Calculated properties

crystal, space group, case, theory, remark, work function [eV]
PbZnSe2, P63mc, "sheet, 3 layers", r2SCAN-L, doubtful, 2.57